Computed values

At the PBEsol+DMFT level, rhombohedral Ti2InN (R-3m, No. 166) shows a largest lasting moment of a d shell in the paramagnet of 0.151 μB, a largest instantaneous moment of a d shell of 1.564 μB and a mass enhancement of the quasiparticles of 1.238.

At the PBEsol+DMFT level, cubic SbRh3 (Pm-3m, No. 221) shows a largest lasting moment of a d shell in the paramagnet of 0.050 μB, a largest instantaneous moment of a d shell of 1.226 μB and a mass enhancement of the quasiparticles of 1.166.

At the PBEsol+DMFT level, hexagonal TaRh3 (P63/mmc, No. 194) shows a largest lasting moment of a d shell in the paramagnet of 0.082 μB, a largest instantaneous moment of a d shell of 1.262 μB and a mass enhancement of the quasiparticles of 1.127.

At the PBEsol+DMFT level, trigonal Mn6N (P-31m, No. 162) shows a largest lasting moment of a d shell in the paramagnet of 0.552 μB, a largest instantaneous moment of a d shell of 2.147 μB and a mass enhancement of the quasiparticles of 1.742.